## non-crystalline SiO2 with 4.1 surface OH groups per square nanometer, reaction O-[C4H12NSi]* + HfCp(NMe2)3 → O-Hf(C5H5)(NMe2)2* + [C4H12NSi]NMe2 (HfCp(NMe2)3 = (cyclopentadienyl)tris(dimethylamido)hafnium) at a full inhibitor layer of bis(dimethylamino)dimethylsilane (bound by SiMe2(NMe2)2 + H* → SiC4H12N* + C2H7N; 2.1 per nm²), less one molecule per cell,, 1.45 nm² cell, gas at 10 Pa
transition-state theory on rev-vdW-DF2//r2SCAN+rVV10 results
remark: not checked against measurements; one patch of a glass that a learned potential made; the reference layer relaxed to a lower form; the slab has a lower form; with estimated vibrations
log10 of the net rate per site in s⁻¹ at 150 °C, for this reaction in the absence of competing ones: -21.1
log10 of the net rate per site in s⁻¹ at 250 °C, for this reaction in the absence of competing ones: -17.7
log10 of the net rate per site in s⁻¹ at 350 °C, for this reaction in the absence of competing ones: -15.3